DFT results

| Compound | Symmetry | Method | Highest spin magnetic moment among all atomic sites [μB] |
|---|---|---|---|
| TiCl2 | Fm-3m | DFT (PBEsol) | 1.606 |